r2SCAN molecular dynamics gives the recoil ejection of Cl from the surface of initially bare cubic TaN(100), then modified (added Cl: 5.2 per nm²) (kick along the outward normal to the Cl atom, which has 1 Cl-Ta bond to the surface and is outermost, 0.77 nm² cell at 0 K, one trajectory after a recoil of 4.47 eV) a greatest force pulling the Cl back of 2.48 eV/Å, a rise of the Cl at the greatest force of 0.59 Å, an angle of its flight from the normal (as the Cl comes clear) of 4 degrees, a kinetic energy of its lateral motion (as the Cl comes clear) of 0.00 eV, a kinetic energy of the slab (as the Cl comes clear) of 0.17 eV and a largest displacement in the slab (as the Cl comes clear) of 0.11 Å.

r2SCAN molecular dynamics predicts that the recoil ejection of Cl from the surface of rearranged form of bare monoclinic HfO2(001), then modified (added HCl: 0.9 per nm²) (kick along the outward normal to the Cl atom, which has 2 Cl-Hf bonds to the surface and lies 0.86 Å below the highest atom, 1.06 nm² cell at 0 K, one trajectory after a recoil of 6.909 eV) (remark: the fragment may still share charge with the slab where its flight was stopped) has a greatest force pulling the Cl back of 1.92 eV/Å, a rise of the Cl at the greatest force of 1.13 Å, an angle of its flight from the normal (as the Cl comes clear) of 8 degrees, a kinetic energy of its lateral motion (as the Cl comes clear) of 0.03 eV, a kinetic energy of the slab (as the Cl comes clear) of 0.57 eV and a largest displacement in the slab (as the Cl comes clear) of 1.54 Å.